According to PBE+D3(BJ), hexagonal SbB7N8 [P-6m2, No. 187] has a density of states within about 0.4 eV of the Fermi energy of 0.114 states/eV per atom.
At the r²SCAN level, cubic Sn3In [Fm-3m, No. 225] (uniaxial [111] strain of +1.6%, laterally clamped) (remark: doubtful) shows an average electron speed at the Fermi level of 10.84 10⁵ m/s.
According to LDA, rhombohedral In2SeS [R3m, No. 160] has a mean atomic volume of 27 Å³/atom.
At the PBE+U level, rhombohedral CrAg2Li3F8 [R-3m, No. 166] shows a heat of formation of -2.6 eV atom⁻¹.
At the PBEsol level, TaWCo6 [P-6m2] shows a density of states within about 0.2 eV of the Fermi energy of 0.948 states/eV per atom.
At the PET-OMat-S (machine-learned potential) level, rhombohedral Zr3Si3N8 [R3, No. 146] (+2.4% (0001) biaxial strain) shows a mean atomic volume of 12 Å³/atom.
At the LDA level, rhombohedral GaInS2 [R3m, No. 160] (-1% (0001) biaxial strain) shows a mean atomic volume of 22 Å³/atom.
According to PET-OMat-S (machine-learned potential), monoclinic Co2Cu [C2/m, No. 12] has a Voigt–Reuss–Hill shear modulus of 75.83 GPa, a Young's modulus (Voigt–Reuss–Hill average) of 199.0 GPa, a Poisson's ratio (Voigt–Reuss–Hill average) of 0.312, a longitudinal wave speed c_L in a polycrystal of 5.558 km/s, an isotropic aggregate V_S of 2.904 km/s and a θ_D from elastic constants of 432.7 K.